DFT results

Task: estimate the r²SCAN+rVV10 result for SrSn₂Sb (space group P4/mmm).
Answer: smallest tin–tin separation d_min 3.34 Å and minimum Sr–Sb interatomic distance 3.34 Å

Task: estimate the r²SCAN+rVV10 shifted to the HSE06 gap result for TlErSe₂ (space group R3̄m).
Answer: ordinary refractive index at 589 nm 2.97 and refractive index nc at 589 nm 3.12

Task: estimate the r²SCAN result for ThCo2Si2 (space group I4/mmm).
Answer: Si 3p PDOS per atom integrated over occupied states 2.9 and DOS-weighted average of E − EF over occupied Si 3p states -3.39 eV

Q: What does r²SCAN+rVV10 give for C15H16O5 (space group P-1)?
A: The hole eff. mass (17° from [011̄]) is 9.5 mₑ and the hole eff. mass (11° from [111]) is 28 mₑ.

Task: estimate the r²SCAN result for Pd3Tl2Se2 (space group R-3m).
Answer: color coordinate L* 67, a* coordinate in CIELAB color space 1, CIE 1976 b* coordinate -1 and C* (CIELAB color) 2

Q: What does r²SCAN+U+rVV10 shifted to the HSE06 gap give for Cs₃SrCr₂Cl₉ (space group C2)?
A: The n at 589 nm along the indicatrix axis 33° from the crystallographic c axis is 1.80, the refractive index along the b axis at 589 nm is 1.86 and the refractive index at 589 nm in a direction 31° from the a axis is 1.88.

Task: estimate the r²SCAN+U result for Co2V3W(PO4)6 (space group P1).
Answer: effective density of states in the valence band at room temperature 6.1e+20 cm⁻³, splitting between the top valence band and the next same-spin band 0.14 eV and ΔE to VB top of opposite spin 0.06 eV

Q: What does r²SCAN+U give for Zn₂Mn₂Nb₂O₉ (space group P3̄c1)?
A: The volume scaling exponent of the magnetic moment is 0.11 and the inverse volume compressibility is 149 GPa.